ruthenium aluminide in Pm-3m, biaxial tension, εxx = εyy, σzz = 0, z ⊥ (100) / r²SCAN (remark: run without spin, though a magnetic state lies lower at the highest stress; past the first instability in r2SCAN) / interatomic distance of the Ru-Ru neighbours stretched most by the load at 12% biaxial strain: 3.339 Å / interatomic distance of the Ru-Ru neighbours stretched most by the load at 14% biaxial strain: 3.398 Å / interatomic distance of the Ru-Ru neighbours stretched most by the load at 16% biaxial strain: 3.458 Å / interatomic distance of the Ru-Ru neighbours stretched most by the load at 18% biaxial strain: 3.518 Å
ruthenium in P6₃/mmc, biaxial tension, εxx = εyy, σzz = 0, z ⊥ (0001) / r²SCAN / interatomic distance of the Ru-Ru neighbours stretched most by the load at 10% biaxial strain: 2.975 Å / interatomic distance of the Ru-Ru neighbours stretched most by the load at 12% biaxial strain: 3.029 Å / interatomic distance of the Ru-Ru neighbours stretched most by the load at 14% biaxial strain: 3.083 Å / interatomic distance of the Ru-Ru neighbours stretched most by the load at 16% biaxial strain: 3.137 Å